Simulation summary

crystal, symmetry, system, theory, remark, "Δρ_⊥/ρ_0 (orbital, averaged over three axes, Bλ = 100 T·nm) [%]", "Δρ_⊥/ρ_0 (orbital, averaged over three axes, Bλ = 1000 T·nm) [%]", "longitudinal orbital magnetoresistance Δρ/ρ at Bℓ = 100 T nm, averaged over three axes [%]", "longitudinal orbital magnetoresistance Δρ/ρ at Bℓ = 1000 T nm, averaged over three axes [%]"
anti-rutile dititanium nitride, -, r²SCAN geometry, r2SCAN + Boltzmann transport with a constant mean free path, not checked against measurements, 1.2, 37, 0.60, 19
alpha′-Ag3In, -, r²SCAN geometry, r2SCAN + Boltzmann transport with a constant mean free path, not checked against measurements, 1.5, 38, 1.1, 26
LuPdGa2, Cmcm, "r2SCAN structure, axes a < c < b", HSE06 + Boltzmann transport with a constant mean free path, not checked against measurements, 0.89, 26, 0.33, 9.8
YNi2Ge2, I4/mmm, r2SCAN structure, LAK + Boltzmann transport with a constant mean free path, not checked against measurements, 0.94, 21, 0.46, 9.6
YNi4B, P6/mmm, r2SCAN structure, r2SCAN + Boltzmann transport with a constant mean free path, not checked against measurements, 2.9, 56, 1.6, 27
MgHg2, I4/mmm, r²SCAN geometry, HSE06 + Boltzmann transport with a constant mean free path, not checked against measurements, 1.9, 43, 1.1, 18
LiLuSn, P6_3mc, r²SCAN geometry, r2SCAN + SOC + Boltzmann transport with a constant mean free path, not checked against measurements, 12, 270, 6.0, 59
LaPdSn2, Cmcm, "r²SCAN meta-GGA geometry, axes labelled b, c, a from longest to shortest", r2SCAN + Boltzmann transport with a constant mean free path, not checked against measurements, 2.3, 58, 1.0, 20
NiGa5, I4/mcm, r²SCAN geometry, HSE06 + Boltzmann transport with a constant mean free path, not checked against measurements, 4.0, 110, 2.2, 33
fluorite-type CoSi2, Fm-3m, r2SCAN structure, HSE06 + Boltzmann transport with a constant mean free path, not checked against measurements, 0.17, 6.6, 0.13, 4.6
BaAg, Pnma, "r2SCAN structure, axes b < c < a", PBEsol + Boltzmann transport with a constant mean free path, not checked against measurements, 2.6, 79, 1.5, 31
ScCu2Si2, I4/mmm, r²SCAN geometry, LAK + Boltzmann transport with a constant mean free path, not checked against measurements, 0.40, 19, 0.16, 8.5